Calculations on a Mg–Mg defect pair (MgHf–MgHf) in polar orthorhombic HfO2 in Pca21 with DFT-r2SCAN yield a metastable transition level above valence band (-1/-2) of 0.40 eV and a metastable transition level above valence band (-2/-3) of 1.19 eV.

Calculations on a F–Ga defect pair (FO–GaZr) in monoclinic ZrO2 with DFT-r2SCAN yield a metastable transition level above valence band (0/-1) of 4.28 eV and a metastable transition level above valence band (-1/-2) of 4.22 eV.

With DFT-r2SCAN, we obtain for a Ga–Ga defect pair (GaHf–GaHf) in HfZrO4 in Pc (an ordered alloy) (remark: some electrons of Ga_Hf–Ga_Hf(-4) may be the host's own) a metastable transition level above valence band (-3/-4) of 4.23 eV.